PET-OMAD-S (machine-learned potential) predicts that Mo4W5 (P-3m1) has an atomic volume of 15.5 Å³/atom.
DFT-LDA predicts that Cd2PtSSe2 (P-3m1) has an atomic volume of 19.4 Å³/atom.
DFT (PBEsol) predicts that Cd3ZnSe2Te2 (R3m) (remark: without LO-TO splitting) has a top zone-centre optical mode of 193 cm^-1.
DFT (r2SCAN) gives Ba2CaRu3O9 (R-3m) a mass per unit volume of 6.370 g/cc, an average nearest-neighbour interatomic distance of 2.147 Å, a cell length a of 5.659 Å, a lattice constant c of 21.49 Å and an avg. NN distance at the Ca site (12 neighbors) of 2.845 Å.